{"formula": "GaAl7N8", "sg": "Cm", "case": "lead dopant on a gallium site (Pb(Ga)), an ordered alloy", "xc": "HSE06", "remark": "a charge may not be stable; this method missed its lab check on levels", "emission FWHM at 300 K for hole capture in charge state 0 [eV]": 0.63}
{"formula": "α-NbO2", "sg": "I41/a", "case": "interstitial Na", "xc": "DD-RSH-CAM", "remark": "a lower state may be missing; this method missed its lab check on levels", "emission FWHM at 300 K for hole capture in charge state 0 [eV]": 0.40}
{"formula": "MgZnO2", "sg": "Pmc2_1", "case": "manganese dopant on a zinc site (Mn(Zn)), an ordered alloy", "xc": "DD-RSH-CAM", "remark": "this method missed its lab check on levels", "luminescence band width at 300 K for capture of an electron by the defect with charge +1 [eV]": 0.90}
{"formula": "rhombohedral YOF", "sg": "R-3m", "case": "Nb on Y's site", "xc": "HSE06", "emission FWHM at 300 K for hole capture in charge state +1 [eV]": 0.79}
{"formula": "ferroelectric lithium niobate", "sg": "R3c", "case": "cadmium dopant on a lithium site (Cd(Li))", "xc": "DD-RSH-CAM", "remark": "this method missed its lab check on levels", "emission FWHM at 300 K for hole capture in charge state 0 [eV]": 0.72}
{"formula": "InAl3P4", "sg": "P-43m", "case": "zirconium dopant on an indium site (Zr(In)), an ordered alloy", "xc": "HSE06", "remark": "this method missed its lab check on levels", "emission FWHM at 300 K for hole capture in charge state 0 [eV]": 0.23}
{"formula": "Ga7AlAs8", "sg": "F-43m", "case": "interstitial Ti, an ordered alloy", "xc": "HSE06", "remark": "a lower state may be missing; this method missed its lab check on levels", "luminescence band width at 300 K for capture of an electron by the defect with charge +2 [eV]": 0.20}
{"formula": "YAG (YAG)", "case": "beryllium dopant on an yttrium site (Be(Y))", "xc": "HSE06", "remark": "not checked against measurements", "luminescence band width at 300 K for capture of an electron by the defect with charge 0 [eV]": 0.77}
{"formula": "cubic lanthanum oxide", "case": "niobium dopant on a lanthanum site (Nb(La)), on the 24d site with 6 O neighbours at a mean 2.45 Å", "xc": "HSE06", "remark": "a charge may not be stable", "emission FWHM at 300 K for hole capture in charge state +1 [eV]": 0.71}
{"formula": "GaAl3P4", "sg": "P-43m", "case": "Ta on Ga's site, an ordered alloy", "xc": "DD-RSH-CAM", "emission FWHM at 300 K for hole capture in charge state 0 [eV]": 0.23}
{"formula": "cubic SrTiO3", "sg": "Pm-3m", "case": "Ce on Sr's site", "xc": "DD-RSH-CAM", "remark": "not checked against measurements", "luminescence band width at 300 K for capture of an electron by the defect with charge +2 [eV]": 0.74}
{"formula": "InAl7N8", "sg": "Cm", "case": "Re on In's site, an ordered alloy", "xc": "HSE06", "emission FWHM at 300 K for hole capture in charge state +1 [eV]": 0.55}